| Compound | System | Method | Remark | Result |
|---|---|---|---|---|
| the reaction acac* + CH3OH* → Hacac* + CH3O* on Rh(100) | Hacac: acetylacetone (enol), acac: acetylacetonate | harmonic transition-state theory on RPBE//rev-vdW-DF2 | close to its periodic image, so may depend on the cell's size; a lower minimum lies just before the saddle | log10 of the forward rate constant in s⁻¹ (200 °C, per site at unit coverages) 6.7; log10 of the forward rate constant in s⁻¹ (300 °C, per site at unit coverages) 7.4; log10 of the forward rate constant in s⁻¹ (400 °C, per site at unit coverages) 7.9 |
| Ni(CH2CHCH2)2_ads → Ni(CH2CHCH2)(CH2CHCH)_ads + H_ads on aluminum-terminated Ni2Al3(10-11) | - | harmonic transition-state theory on RPBE//rev-vdW-DF2 | - | log10 of the forward rate constant in s⁻¹ (200 °C) 4.5; log10 of the forward rate constant in s⁻¹ (300 °C) 6.0; log10 of the forward rate constant in s⁻¹ (400 °C) 7.0; log10 of the backward rate constant in s⁻¹ (300 °C, per site at unit coverages) 0.1; log10 of the reaction probability per collision from the gas (300 °C) 0.0 |
| reaction Al(Me-amd)Cl* → Al(Me-amd)* + Cl* on Al/Cu-terminated θ-CuAl2(101) | Me-amd: N,N'-dimethylacetamidinate | harmonic transition-state theory on optB88-vdW//rev-vdW-DF2 | the same calculation in rev-vdW-DF2 missed its lab check on barriers | log10 of the forward rate constant in s⁻¹ (200 °C) 9.7; log10 of the forward rate constant in s⁻¹ (300 °C) 10.4; log10 of the forward rate constant in s⁻¹ (400 °C) 10.8; log10 of the backward rate constant in s⁻¹ (300 °C, per site at unit coverages) 13.0 |
| reaction Hf(CH3NCH2)(N(CH3)2)2(Cp)* → Hf(N(CH3)2)2(Cp)* + CH3NCH2* on Hf/N-terminated HfN(100) | - | harmonic transition-state theory on r²SCAN+rVV10//rev-vdW-DF2 | the same calculation in rev-vdW-DF2 missed its lab check on barriers; only an estimate, as no saddle converged | log10 of the forward rate constant in s⁻¹ (200 °C) 1.3; log10 of the forward rate constant in s⁻¹ (300 °C) 3.1; log10 of the forward rate constant in s⁻¹ (400 °C) 4.4; log10 of the backward rate constant in s⁻¹ (300 °C, per site at unit coverages) 2.5 |
| reaction Ru(cymene)(chd)* → Ru(cymene)* + chd* on Ru(10-15) precovered with 5.9 O per nm² | 1.69 nm² cell, chd: 1,3-cyclohexadiene, cymene: p-cymene | harmonic transition-state theory on rev-vdW-DF2 | this method missed its lab check on clean surfaces' barriers; the layer rearranges into a higher form than its reference, and a lower one may exist; an adsorbate's ring lies on the surface, and has nearly left its metal; an adsorbed state may be short-lived; it may split as it lands; the barrier may be far too high, as the path may not begin at the reactant's lowest pose; the search may have missed a lower arrangement of the layer; may be too fast, as any rise to the separated fragments isn't counted | log10 of the forward rate constant in s⁻¹ (200 °C) 5.8; log10 of the forward rate constant in s⁻¹ (300 °C) 7.2; log10 of the forward rate constant in s⁻¹ (400 °C) 8.1 |
| SiClCH3(ads) → SiCH3(ads) + Cl(ads) on Si-terminated Mo5Si3(110) | - | harmonic transition-state theory on RPBE//rev-vdW-DF2 | - | log10 of the forward rate constant in s⁻¹ (200 °C) 4.0; log10 of the forward rate constant in s⁻¹ (300 °C) 5.6; log10 of the forward rate constant in s⁻¹ (400 °C) 6.7; log10 of the backward rate constant in s⁻¹ (300 °C, per site at unit coverages) 3.3 |
| reaction Mo(PhEt)2* → Mo(cyclo[C(CHCH3)CHCHCHCHCH])(PhEt)* + H* on Mo(110) precovered with 4.6 NH per nm² | 1.75 nm² cell, PhEt: ethylbenzene | harmonic transition-state theory on RPBE//rev-vdW-DF2 | the barrier may be far too high, as the path may not begin at the reactant's lowest pose; may be too fast, as any rise to the separated fragments isn't counted; the reactant is unbound in this method, so this means little | log10 of the forward rate constant in s⁻¹ (200 °C) 9.6; log10 of the forward rate constant in s⁻¹ (300 °C) 10.3; log10 of the forward rate constant in s⁻¹ (400 °C) 10.8 |
| elementary step H2O2* → 2OH* on the Pt(111) surface | - | harmonic transition-state theory on r²SCAN+rVV10//rev-vdW-DF2 | the same calculation in rev-vdW-DF2 missed its lab check on barriers | log10 of the forward rate constant in s⁻¹ (200 °C) 11.1; log10 of the forward rate constant in s⁻¹ (300 °C) 11.3; log10 of the forward rate constant in s⁻¹ (400 °C) 11.5; log10 of the backward rate constant in s⁻¹ (300 °C, per site at unit coverages) -4.3; log10 of the reaction probability per collision from the gas (300 °C) 0.0 |
| reaction vtms* → Si(CH3)3* + CH2CH* on Al/Cu-terminated η2-CuAl(001) (axes b < c < a) | vtms: vinyltrimethylsilane, SiC5H12 | harmonic transition-state theory on rev-vdW-DF2 | this method missed its lab check on barriers | log10 of the forward rate constant in s⁻¹ (200 °C) -4.9; log10 of the forward rate constant in s⁻¹ (300 °C) -1.7; log10 of the forward rate constant in s⁻¹ (400 °C) 0.5; log10 of the backward rate constant in s⁻¹ (300 °C, per site at unit coverages) 3.7; log10 of the reaction probability per collision from the gas (300 °C) -5.5 |
| Ta(CH3)3(NH3)Cl2* → Ta(CH3)3Cl2* + NH3* on the N-terminated ε-TaN(10-11) surface | - | harmonic transition-state theory on optB88-vdW//rev-vdW-DF2 | the same calculation in rev-vdW-DF2 missed its lab check on barriers | log10 of the forward rate constant in s⁻¹ (200 °C) 9.7; log10 of the forward rate constant in s⁻¹ (300 °C) 10.7; log10 of the forward rate constant in s⁻¹ (400 °C) 11.3; log10 of the backward rate constant in s⁻¹ (300 °C, per site at unit coverages) -0.2 |
| the reaction SiCl4* → SiCl3* + Cl* on Si-terminated IrSi(011) (axes b < a < c) precovered with 5.1 F per nm² | 1.57 nm² cell | harmonic transition-state theory on RPBE//rev-vdW-DF2 | the barrier may be too high, as the path starts above the reactants' lowest state; the surface itself rearranges; the layer rearranges into a higher form than its reference, and a lower one may exist; may be too fast, as any rise to the separated fragments isn't counted; the reactant is unbound in this method, so this means little | log10 of the forward rate constant in s⁻¹ (200 °C) -14.8; log10 of the forward rate constant in s⁻¹ (300 °C) -10.1; log10 of the forward rate constant in s⁻¹ (400 °C) -6.8 |
| reaction ZrBr4* + Si* → ZrBr3* + SiBr* on Si-terminated ZrSi2(021) (axes c < a < b) | - | harmonic transition-state theory on r²SCAN+rVV10//rev-vdW-DF2 | the same calculation in rev-vdW-DF2 missed its lab check on barriers; the saddle has no imaginary mode on a rigid slab | log10 of the forward rate constant in s⁻¹ (200 °C, per site at unit coverages) 8.9; log10 of the forward rate constant in s⁻¹ (300 °C, per site at unit coverages) 9.6; log10 of the forward rate constant in s⁻¹ (400 °C, per site at unit coverages) 10.0; log10 of the backward rate constant in s⁻¹ (300 °C, per site at unit coverages) 5.4 |